Computed values

When the gas-phase reaction HfCl3 → HfCl2 + Cl is calculated with a collision-limit estimate on ωB97M(2)//PBE0-D3(BJ) with Lindemann falloff (remark: not checked against measurements), the decadic logarithm of the maximum rate coefficient in s⁻¹ at 300 °C in 100 Pa of N2 is -31.1.
When the gas-phase reaction cyclo[C(CH(CH3)2)CH2CH2CH(CH3)CH2CH] → cyclo[C(CH(CH3)2)CH2CH2CH(CH3)CHCH] + H is calculated with a collision-limit estimate on PBE0-D3(BJ) with Lindemann falloff (remark: not checked against measurements), the decadic logarithm of the maximum rate coefficient in s⁻¹ at 300 °C in 100 Pa of N2 is -13.1.
When the gas-phase reaction AlCpI2 → AlCpI + I is calculated with a collision-limit estimate on PBE0-D3(BJ) with Lindemann falloff (remark: not checked against measurements), the decadic logarithm of the maximum rate coefficient in s⁻¹ at 300 °C in 100 Pa of N2 is -10.9.
We ran a collision-limit estimate on PBE0-D3(BJ) with Lindemann falloff on the gas-phase reaction CH3C(CH2)NC(CH3)NC(CH3)CH3 → CH3C(CH2)NCNC(CH3)CH3 + CH3 (remark: not checked against measurements) and found that its decadic logarithm of the maximum rate coefficient in s⁻¹ at 300 °C in 100 Pa of N2 is -9.9.
We ran a collision-limit estimate on ωB97M(2)//PBE0-D3(BJ) with Lindemann falloff on the gas-phase reaction Al(CH3CH(CH3)O)(CH3)2 → Al(CH3CH(CH3)O)(CH3) + CH3 (remark: not checked against measurements) and found that its decadic logarithm of the maximum rate coefficient in s⁻¹ at 300 °C in 100 Pa of N2 is -14.0.
When the gas-phase reaction IrF5 → IrF4 + F is calculated with a collision-limit estimate on ωB97M-V//PBE0-D3(BJ) with Lindemann falloff (remark: not checked against measurements), the decadic logarithm of the maximum rate coefficient in s⁻¹ at 300 °C in 100 Pa of N2 is -0.5.
When the gas-phase reaction cyclo[C(C(CH3)2)CHCHC(CH2)CHCH] → cyclo[C(C(CH2)(CH3))CHCHC(CH2)CHCH] + H is calculated with a collision-limit estimate on PBE0-D3(BJ) with Lindemann falloff (remark: not checked against measurements), the decadic logarithm of the maximum rate coefficient in s⁻¹ at 300 °C in 100 Pa of N2 is -7.7.
When the gas-phase reaction AlH2I → AlH2 + I is calculated with a collision-limit estimate on PBE0-D3(BJ) with Lindemann falloff (remark: not checked against measurements), the decadic logarithm of the maximum rate coefficient in s⁻¹ at 300 °C in 100 Pa of N2 is -19.1.
When the gas-phase reaction CoH(PF3)4 → CoH(PF3)3 + PF3 is calculated with a collision-limit estimate on PBE0-D3(BJ) with Lindemann falloff (remark: not checked against measurements), the decadic logarithm of the maximum rate coefficient in s⁻¹ at 300 °C in 100 Pa of N2 is 2.6.
When the gas-phase reaction Al(CH3)Cl2 → Al(CH3)Cl + Cl is calculated with a collision-limit estimate on ωB97M-V//PBE0-D3(BJ) with Lindemann falloff (remark: not checked against measurements), the decadic logarithm of the maximum rate coefficient in s⁻¹ at 300 °C in 100 Pa of N2 is -28.7.
When the gas-phase reaction Zn(iPr-amd)(C2H5) → Zn(C2H5) + iPr-amd (iPr-amd: N,N'-diisopropylacetamidinate) is calculated with a collision-limit estimate on ωB97M-V//PBE0-D3(BJ) with Lindemann falloff (remark: not checked against measurements), the decadic logarithm of the maximum rate coefficient in s⁻¹ at 300 °C in 100 Pa of N2 is -12.7.
When the gas-phase reaction CH3C(CH3)2CH3 → CH3C(CH3)CH3 + CH3 is calculated with a collision-limit estimate on PBE0-D3(BJ) with Lindemann falloff (remark: not checked against measurements), the decadic logarithm of the maximum rate coefficient in s⁻¹ at 300 °C in 100 Pa of N2 is -10.9.